Computed values

AlCoTi [I4mm], -0.5% [001] uniaxial strain / DFT (r2SCAN) / phonon-limited basal-plane resistivity at room temperature 56.97 μΩ cm / phonon-induced electrical resistivity in the c direction at room temperature 39.55 μΩ cm / λep 0.601 / electron mean free path at room temperature 3.357 nm
As4GaIn4Sb [R3m] / DFT (r2SCAN) / mean atomic volume 28.7 Å3/atom
CuGe2PdSc [I-4m2] / DFT (PBEsol) / c33 216.4 GPa / c44 43.17 GPa / polycrystalline Poisson's ratio ν (Hill average) 0.356 / longitudinal wave velocity of the polycrystalline aggregate 4.898 km s⁻¹ / S-wave velocity of the polycrystalline material 2.313 km s⁻¹ / Debye temperature from elastic wave velocities 306.8 K
K2Li2ZrSe4 [C2/m] / DFT (r2SCAN) / mean atomic volume 24.5 Å3/atom
Al3InP3Sb [P3m1], lattice parameters set to InAl3P3As values / MACE-MPA-0 (machine-learned potential) / wavenumber of the lowest-lying optical phonon at the Brillouin zone centre (negative if imaginary) 44.02 cm-1
BFSe [Amm2] / r2SCAN+D3(BJ) / mean atomic volume 19.6 Å3/atom
Ba2Ge [Fm-3m] / hybrid DFT (HSE06) / electron band mass 0.79 m_0
In2AlP2As [P3m1] / DFT (PBEsol) / wavenumber of the lowest-lying optical phonon at the Brillouin zone centre (negative if imaginary) 48.31 cm-1
BaMgS2 [Pnma] / DFT (r2SCAN) / enthalpy of formation -2.06 eV/atom
Ti4TaCu3 [P4/mmm] / DFT (PBEsol) / c44 60.17 GPa / polycrystalline Poisson's ratio ν (Hill average) 0.393 / longitudinal wave velocity of the polycrystalline aggregate 4.846 km s⁻¹ / S-wave velocity of the polycrystalline material 2.037 km s⁻¹ / Debye temperature from elastic wave velocities 280.4 K
Ba4MgS5 [R-3m] / hybrid DFT (HSE06) / enthalpy of formation -2.08 eV/atom
Ba2CaPbTe4 [P2/m] / DFT (r2SCAN) / a-axis length 8.272 Å / b-axis length 4.782 Å / unit-cell parameter c 8.305 Å / density 5.532 g/cm³ / mean nearest-neighbour distance 3.326 Å / β (conventional cell) 109.4 degrees